Rh2InSn (P4/mmm, #123) was studied in r²SCAN, where its formation energy equals -0.4 eV per atom.
LiZn2ScSe4 (I-42m, #121) (with the lattice vectors of LiZn2GaSe4) was studied in HSE, where its frequency of the lowest Γ-point optical mode (negative values denote imaginary frequencies) equals 65.54 cm-1.
HgInBr (F-43m, #216) was studied in vdW-DF2 (remark: without LO-TO splitting), where its ω_max(Γ) equals 57 cm-1.
Within GGA-PBEsol, ordered Ga0.5In0.5S (R3m, #160) (with the lattice vectors of ScInS2) is found to have a mean NN distance of 2.593 angstrom and a ⟨dNN⟩ (Ga site, 6-fold coordination) of 2.510 angstrom.
Ca3Zn (Pm-3m, #221) was studied in PBEsol+D3(BJ), where its cell volume per atom equals 29 Å³/atom.
ordered MgSe0.5Te0.5 (R-3m, #166) was studied in r²SCAN, where its formation energy equals -1.2 eV per atom.
Within GGA-PBEsol, RbLiMgO2 (C2/m, #12) is found to have an arithmetic mean of the Voigt and Reuss shear moduli of 24.51 GPa, a polycrystalline Young's modulus (Hill) of 64.21 GPa, a maximum phonon frequency at Γ (simulation cell) of 600.2 cm-1, a Poisson's ratio (Voigt–Reuss–Hill average) of 0.310, a polycrystalline longitudinal sound velocity of 4.982 km/s and a transverse wave speed cT in a polycrystalline solid of 2.616 km/s.
Cs4AuCuAs2 (C2/m, #12) (under 8 GPa pressure) was studied in r²SCAN, where its lattice parameter along the a axis equals 7.410 angstrom, its cell parameter along the b axis equals 10.39 angstrom, its lattice parameter c equals 5.844 angstrom, its density ρ equals 6.954 g/cc, its mean NN distance equals 2.889 angstrom and its shortest Cs nearest-neighbour distance equals 3.450 angstrom.